According to r2SCAN+U, La3CoAl2O9 (P-3m1) has a gap slope with pressure of 14.2 meV/GPa, a theoretical gap slope with log volume of -3.03 eV, a theoretical least direct gap slope with log volume of -3.04 eV and a hydrostatic bulk modulus of 214 GPa.
According to r2SCAN, Sc2VO4(AsO4) (I-4m2) has a gap slope with pressure of 7.3 meV/GPa, a theoretical gap slope with log volume of -1.17 eV, a theoretical least direct gap slope with log volume of -1.17 eV and a hydrostatic bulk modulus of 161 GPa.
At the r2SCAN level, AgIrF6 (R-3) shows a gap slope with pressure of -27.5 meV/GPa, a theoretical gap slope with log volume of 0.54 eV, a theoretical least direct gap slope with log volume of 0.39 eV, a log moment slope with log volume of 0.38 and a hydrostatic bulk modulus of 19.5 GPa.
At the r2SCAN+rVV10 level, In2Te3 (indium(III) telluride) (Cm) shows a gap slope with pressure of -144 meV/GPa, a theoretical gap slope with log volume of 2.19 eV and a hydrostatic bulk modulus of 15.2 GPa.
At the r2SCAN+rVV10 level, AlKTe2 (I4/mcm) shows a gap slope with pressure of -30.5 meV/GPa, a theoretical gap slope with log volume of 0.71 eV, a theoretical least direct gap slope with log volume of 0.08 eV and a hydrostatic bulk modulus of 23.3 GPa.
According to r2SCAN, Li9NS3 (Pm-3m) has a gap slope with pressure of -2.0 meV/GPa, a theoretical gap slope with log volume of 0.10 eV, a theoretical least direct gap slope with log volume of 0.10 eV and a hydrostatic bulk modulus of 50.0 GPa.
At the r2SCAN level, MnNdOP (P4/nmm) (remark: 4f levels left out; 4f moments left out) shows a gap slope with pressure of -22.6 meV/GPa, a theoretical gap slope with log volume of 1.79 eV, a theoretical least direct gap slope with log volume of 1.50 eV, a log moment slope with log volume of 0.48 and a hydrostatic bulk modulus of 79.3 GPa.
At the r2SCAN+rVV10 level, BiPSr2Zn (P21/m) shows a gap slope with pressure of -44.3 meV/GPa, a theoretical gap slope with log volume of 1.55 eV, a theoretical least direct gap slope with log volume of -2.60 eV and a hydrostatic bulk modulus of 35.1 GPa.
At the r2SCAN level, GdScO3 (gadolinium scandate) (Imma) shows a gap slope with pressure of 26.1 meV/GPa, a theoretical gap slope with log volume of -4.25 eV, a theoretical least direct gap slope with log volume of -4.25 eV, a log moment slope with log volume of 0.02 and a hydrostatic bulk modulus of 163 GPa.
According to r2SCAN+U, CoLaO4Sr (Cmcm) has a gap slope with pressure of -0.4 meV/GPa, a theoretical gap slope with log volume of 0.07 eV, a theoretical least direct gap slope with log volume of 0.04 eV and a hydrostatic bulk modulus of 162 GPa.
According to r2SCAN+rVV10, C3H6BiI2NS2 (C2/c) has a gap slope with pressure of -68.1 meV/GPa, a theoretical gap slope with log volume of 0.72 eV, a theoretical least direct gap slope with log volume of 0.68 eV and a hydrostatic bulk modulus of 10.5 GPa.
According to r2SCAN+rVV10, K3NaTe6Zr2 (C2/m) has a gap slope with pressure of -79.1 meV/GPa, a theoretical gap slope with log volume of 2.30 eV, a theoretical least direct gap slope with log volume of 0.32 eV and a hydrostatic bulk modulus of 29.1 GPa.
According to r2SCAN+rVV10, BeSb2Sn (I-42d) has a gap slope with pressure of -35.4 meV/GPa, a theoretical gap slope with log volume of 1.91 eV, a theoretical least direct gap slope with log volume of 1.96 eV and a hydrostatic bulk modulus of 53.9 GPa.
According to r2SCAN+rVV10, CuTiPSe5 (P-1) has a gap slope with pressure of -25.2 meV/GPa, a theoretical gap slope with log volume of 0.52 eV, a theoretical least direct gap slope with log volume of 0.33 eV and a hydrostatic bulk modulus of 20.7 GPa.
At the r2SCAN level, Al2CO (aluminum monoxycarbide) (R-3m) shows a gap slope with pressure of 19.3 meV/GPa, a theoretical gap slope with log volume of -3.93 eV, a theoretical least direct gap slope with log volume of -3.93 eV and a hydrostatic bulk modulus of 204 GPa.
At the r2SCAN level, Ru2SiZr (Fm-3m) shows a gap slope with pressure of 6.1 meV/GPa, a theoretical gap slope with log volume of -1.44 eV, a theoretical least direct gap slope with log volume of -1.62 eV and a hydrostatic bulk modulus of 236 GPa.
At the r2SCAN+rVV10 level, Ga2MgSeTe3 (P1) shows a gap slope with pressure of -70.6 meV/GPa, a theoretical gap slope with log volume of 2.35 eV, a theoretical least direct gap slope with log volume of -2.75 eV and a hydrostatic bulk modulus of 33.3 GPa.
According to r2SCAN, Ag2BaS2 (P-3m1) has a gap slope with pressure of 27.5 meV/GPa, a theoretical gap slope with log volume of -1.53 eV, a theoretical least direct gap slope with log volume of -1.53 eV and a hydrostatic bulk modulus of 55.6 GPa.
At the r2SCAN+U+rVV10 level, Co2NiO6 (Cmce) shows a gap slope with pressure of -54.8 meV/GPa, a theoretical gap slope with log volume of 2.43 eV, a theoretical least direct gap slope with log volume of 2.03 eV, a log moment slope with log volume of 0.25 and a hydrostatic bulk modulus of 44.3 GPa.
At the r2SCAN+rVV10 level, C2H6N4S (P-1) shows a gap slope with pressure of -134 meV/GPa, a theoretical gap slope with log volume of 1.60 eV, a theoretical least direct gap slope with log volume of 1.62 eV and a hydrostatic bulk modulus of 12.0 GPa.
At the r2SCAN+rVV10 level, C20H20Cl2N2O4 (P-1) shows a gap slope with pressure of -29.2 meV/GPa, a theoretical gap slope with log volume of 0.42 eV, a theoretical least direct gap slope with log volume of 0.43 eV and a hydrostatic bulk modulus of 14.4 GPa.
At the r2SCAN level, Ba7In2Se6F8 (C2/m) shows a gap slope with pressure of 31.9 meV/GPa, a theoretical gap slope with log volume of -1.32 eV, a theoretical least direct gap slope with log volume of -1.32 eV and a hydrostatic bulk modulus of 41.5 GPa.
At the r2SCAN+U level, AgAsCoO4 (I-4) shows a gap slope with pressure of -11.1 meV/GPa, a theoretical gap slope with log volume of 0.68 eV, a theoretical least direct gap slope with log volume of 1.27 eV, a log moment slope with log volume of 0.00 and a hydrostatic bulk modulus of 61.4 GPa.
At the r2SCAN level, AuCu2PS4 (I-42m) shows a gap slope with pressure of 47.8 meV/GPa, a theoretical gap slope with log volume of -4.06 eV, a theoretical least direct gap slope with log volume of -3.81 eV and a hydrostatic bulk modulus of 84.8 GPa.
At the r2SCAN level, N3Sr2V (C2/c) shows a gap slope with pressure of 45.1 meV/GPa, a theoretical gap slope with log volume of -3.81 eV and a hydrostatic bulk modulus of 84.4 GPa.
According to r2SCAN, Na2Si3O7·H2O (P21/c) has a gap slope with pressure of 74.5 meV/GPa, a theoretical gap slope with log volume of -3.09 eV, a theoretical least direct gap slope with log volume of -2.85 eV and a hydrostatic bulk modulus of 41.4 GPa.
At the r2SCAN+rVV10 level, C5H4Cl2Cu3N3 (P21/m) shows a gap slope with pressure of 0.7 meV/GPa, a theoretical gap slope with log volume of -0.02 eV, a theoretical least direct gap slope with log volume of -0.02 eV and a hydrostatic bulk modulus of 24.9 GPa.
According to r2SCAN, Zn3(BO3)2 (zinc orthoborate) (P-1) has a gap slope with pressure of 51.0 meV/GPa, a theoretical gap slope with log volume of -3.34 eV, a theoretical least direct gap slope with log volume of -3.34 eV and a hydrostatic bulk modulus of 65.4 GPa.
At the r2SCAN+rVV10 level, Zn2SnSe4 (I-4) shows a gap slope with pressure of 30.2 meV/GPa, a theoretical gap slope with log volume of -1.30 eV, a theoretical least direct gap slope with log volume of -1.30 eV and a hydrostatic bulk modulus of 43.1 GPa.
According to r2SCAN+U, Zn2GaV3O8 (R-3) has a gap slope with pressure of -9.1 meV/GPa, a theoretical gap slope with log volume of 1.73 eV, a theoretical least direct gap slope with log volume of 1.37 eV, a log moment slope with log volume of 0.13 and a hydrostatic bulk modulus of 191 GPa.
According to r2SCAN, Al2Cr3NiS8 (R3m) has a gap slope with pressure of -2.0 meV/GPa, a theoretical gap slope with log volume of 0.19 eV, a theoretical least direct gap slope with log volume of 0.89 eV, a log moment slope with log volume of 0.56 and a hydrostatic bulk modulus of 94.5 GPa.
According to r2SCAN, triclinic K2Mo4O13 has a gap slope with pressure of -13.3 meV/GPa, a theoretical gap slope with log volume of 0.37 eV, a theoretical least direct gap slope with log volume of 0.33 eV and a hydrostatic bulk modulus of 27.9 GPa.